Calculated properties

formula & space group & case & theory & remark & result \\
\hline
O adsorbed on free-standing single-layer SnO & - & - & r2SCAN+rVV10 & one charge is never the lowest in HSE06 (negative U); such values missed their lab check & transition level above valence band (0/-1) 2.40 eV; transition level below conduction band (0/-1) 1.02 eV; transition level relative to the vacuum level (0/-1) -3.46 eV; transition level above valence band (-1/-2) 2.18 eV; transition level below conduction band (-1/-2) 1.24 eV; transition level relative to the vacuum level (-1/-2) -3.67 eV \\
P_Se in free-standing puckered monolayer GeSe & - & - & r2SCAN+rVV10 + SOC & such values missed their lab check & transition level above valence band (0/-1) 0.52 eV; transition level below conduction band (0/-1) 1.04 eV; transition level relative to the vacuum level (0/-1) -4.45 eV \\
CaF2 (calcium fluoride) & Fm-3m & interstitial Ni & r2SCAN with HSE06 band edges & a lower state may be missing; less sure for a partly filled d or f shell; the host's gap may be too narrow & transition level above valence band (+1/0) 7.00 eV; transition level below conduction band (+1/0) 2.45 eV \\
cristobalite-like germanium diselenide & I-42d & Gd-on-Ge substitution & r2SCAN+rVV10 with HSE06 band edges + a polaron self-interaction correction & not converged with the cell's size; a charge may not be stable; this method missed its lab check; 4f levels left out & transition level above valence band (+1/0) 0.57 eV; transition level below conduction band (+1/0) 1.81 eV; transition level above valence band (0/-1) 0.59 eV; transition level below conduction band (0/-1) 1.78 eV \\
rhombohedral aluminum fluoride & - & W-on-Al substitution & DFT-HSE06 & spin-orbit coupling matters here, and is left out; less sure for a partly filled d or f shell; the host's gap may be too narrow & transition level above valence band (+2/+1) 3.38 eV; transition level below conduction band (+2/+1) 7.16 eV; transition level above valence band (+1/0) 5.57 eV; transition level below conduction band (+1/0) 4.96 eV; transition level above valence band (0/-2) 9.88 eV; transition level below conduction band (0/-2) 0.65 eV \\
α-alumina & R-3c & interstitial Ru, ground-state configuration in each charge state & DD-r2SCAN & not checked against measurements & transition level above valence band (+3/+2) 2.87 eV; pressure coefficient of the transition level's height above the valence band (+3/+2) -22 meV/GPa; pressure coefficient of the transition level's depth below the conduction band (+3/+2) 72 meV/GPa \\
wurtzite aluminum nitride & P6_3mc & pair made of interstitial H and interstitial H, ground-state configuration in each charge state & DD-r2SCAN & the pair may not be bound; not checked against measurements & transition level above valence band (0/-2) 4.73 eV; pressure coefficient of the transition level's height above the valence band (0/-2) 11 meV/GPa; pressure coefficient of the transition level's depth below the conduction band (0/-2) 32 meV/GPa \\
c-silicon & - & interstitial Y, μ_tot(q = +2) = 1 μB, μ_tot(q = +1) = 2 μB & DD-r2SCAN & the spin is unsure & transition level above valence band (+2/+1) 0.56 eV; transition level below conduction band (+2/+1) 0.59 eV \\
wurtzite beryllium oxide & - & Co-on-Be substitution & DFT-HSE06 & less sure for a partly filled d or f shell; the host's gap may be too narrow; this method missed its lab check & transition level above valence band (+1/0) 1.96 eV; transition level below conduction band (+1/0) 7.61 eV; transition level above valence band (0/-1) 6.56 eV; transition level below conduction band (0/-1) 3.01 eV; transition level above valence band (-1/-2) 8.70 eV; transition level below conduction band (-1/-2) 0.87 eV \\
bixbyite In2O3 & Ia-3 & Bi on In's site, on the In site with 6 O neighbours at a mean 2.19 Å, net spin 0 μB at charge +2 and 1 μB at charge +1, in a metastable form at charge +2 & HISS & this method missed its lab check & transition level above valence band (+2/+1) 2.26 eV; transition level below conduction band (+2/+1) 1.29 eV \\
2H-tungsten diselenide & - & Hf-on-W substitution & r2SCAN+rVV10 with HSE06 band edges & spin-orbit coupling matters here, and is left out; less sure for a partly filled d or f shell; a lower state may be missing & transition level above valence band (0/-1) 0.33 eV; transition level below conduction band (0/-1) 1.17 eV \\
InGaZnO4 & P2/m & Os on Ga's site, with its cations ordered, net spin 2 μB at charge +1 and 3 μB at charge 0 & HISS & this method missed its lab check & transition level above valence band (+1/0) 3.23 eV; transition level below conduction band (+1/0) 0.82 eV \\
4H-silicon carbide & - & interstitial Fe, ground-state configuration in each charge state & DFT-HSE06 & not checked against measurements & transition level above valence band (+2/+1) 0.93 eV; pressure coefficient of the transition level's height above the valence band (+2/+1) 27 meV/GPa; pressure coefficient of the transition level's depth below the conduction band (+2/+1) -24 meV/GPa \\
Au substituting for N in free-standing single-layer h-BN & - & - & dielectric-dependent range-separated hybrid r2SCAN & such values missed their lab check & transition level above valence band (+2/+1) 0.24 eV; transition level relative to the vacuum level (+2/+1) -7.60 eV; transition level above valence band (+1/0) 2.85 eV; transition level relative to the vacuum level (+1/0) -4.99 eV; transition level above valence band (0/-1) 6.42 eV; transition level relative to the vacuum level (0/-1) -1.42 eV \\
Zn_Ge in free-standing puckered monolayer GeS & - & - & r2SCAN+rVV10 & an unsure charge correction; such values missed their lab check & transition level above valence band (-1/-2) 2.50 eV; transition level below conduction band (-1/-2) -0.52 eV; transition level relative to the vacuum level (-1/-2) -2.84 eV \\
monoclinic hafnium oxide & P2_1/c & Mg-on-Hf substitution, ground-state configuration in each charge state & DFT-HSE06 & not checked against measurements & transition level above valence band (0/-2) 1.33 eV; pressure coefficient of the transition level's height above the valence band (0/-2) 7 meV/GPa; pressure coefficient of the transition level's depth below the conduction band (0/-2) -6 meV/GPa \\
wurtzite GaN & P63mc & B on Ga's site next to a vacancy of Ga, net spin 2 μB at charge +1 and 3 μB at charge 0 & DD-r2SCAN & the same atoms are lower as another defect; may be a broken-symmetry spin state; the spin is unsure & transition level above valence band (+1/0) 1.08 eV; transition level below conduction band (+1/0) 2.61 eV \\
B-tantalum pentoxide & C2/c & interstitial Cu & r2SCAN with HSE06 band edges + a hydrogenic model with r2SCAN's band mass & a lower state may be missing; less sure for a partly filled d or f shell; the host's gap is unsure & transition level above valence band (+1/0) 4.71 eV; transition level below conduction band (+1/0) 0.03 eV \\
β-gallium oxide & - & pair made of a Ga vacancy and a F-on-O substitution, ground-state configuration in each charge state & DFT-HSE06 & not checked against measurements & transition level above valence band (-1/-2) 2.05 eV; pressure coefficient of the transition level's height above the valence band (-1/-2) 17 meV/GPa; pressure coefficient of the transition level's depth below the conduction band (-1/-2) 29 meV/GPa \\
Au_Se in free-standing monolayer InSe & - & - & dielectric-dependent range-separated hybrid r2SCAN & the same atoms are lower as another defect; such values missed their lab check & transition level above valence band (+1/0) 1.81 eV; transition level below conduction band (+1/0) 1.37 eV; transition level relative to the vacuum level (+1/0) -5.13 eV \\
Zr on Mo's site in free-standing monolayer 2H-MoS2 & - & - & DFT-HSE06 & such values missed their lab check & transition level above valence band (-1/-2) 1.83 eV; transition level below conduction band (-1/-2) 0.40 eV; transition level relative to the vacuum level (-1/-2) -4.55 eV \\
ferroelectric lithium niobate & R3c & interstitial Cu & G₀W₀@r2SCAN + r2SCAN relaxation energies & a lower state may be missing; less sure for a partly filled d or f shell; the host's gap is unsure; the guest may have taken a host atom's site; a doubtful quasiparticle; not converged with the cell's size; not checked against measurements & transition level above valence band (+2/+1) 3.71 eV \\
La on W's site in free-standing monolayer 2H-WS2 & - & - & rev-vdW-DF2 & such values missed their lab check & transition level above valence band (-1/-2) 1.84 eV; transition level below conduction band (-1/-2) 0.03 eV; transition level relative to the vacuum level (-1/-2) -4.09 eV \\
interstitially incorporated Ru in amorphous LaAlO3 & - & ensemble mean over amorphous models, lowest-energy site in each & r2SCAN+rVV10 on r2SCAN geometries & not checked against measurements; a learned potential made the glass & transition level above valence band (+4/+3) 0.85 eV; transition level above valence band (+3/+2) 1.51 eV; transition level above valence band (+2/+1) 2.20 eV; transition level above valence band (+1/0) 2.76 eV; transition level above valence band (0/-1) 3.18 eV \\